At the vdW-DF-cx level, TiBiRu2O6 in R3 shows an electronic density of states near the Fermi level (within about 0.2 eV) of 0.540 states/eV per atom, a degree of spin polarisation around E_F of -54.34 % and a maximum local spin moment of 0.453 μ_B.